We ran TPSS on HfSi4Ge5 [Cm] (remark: doubtful: it includes the strain energy of another functional's geometry) and found that its heat of formation is 0.18 eV atom⁻¹.

We ran GGA-PBE on trigonal SnSiC<sub>2</sub> [P3m1, #156] and found that its heat of formation is 0.42 eV atom⁻¹.

We ran r²SCAN on tetragonal SnSi<sub>2</sub> [I-4m2, #119] (remark: doubtful: it includes the strain energy of another functional's geometry) and found that its heat of formation is 0.15 eV atom⁻¹.

When monoclinic Al<sub>3</sub>PAs<sub>2</sub> [Cc, #9] is calculated with PBE+D3 (remark: doubtful: it includes the strain energy of another functional's geometry), the heat of formation is -0.53 eV atom⁻¹.

We ran GGA-PBE on rhombohedral MgGeN<sub>2</sub> [R-3m, #166] and found that its heat of formation is 0.11 eV atom⁻¹.

When tetragonal TiMoRu<sub>2</sub> [P4/mmm, #123] is calculated with r²SCAN (remark: doubtful: it includes the strain energy of another functional's geometry), the heat of formation is -0.31 eV atom⁻¹.

We ran PBE+U on orthorhombic InCrO<sub>3</sub> [Pnma, #62] and found that its heat of formation is -2.13 eV atom⁻¹.

We ran GGA-PBE on Co4B3 [C2/c] (remark: doubtful: it includes the strain energy of another functional's geometry) and found that its heat of formation is -0.26 eV atom⁻¹.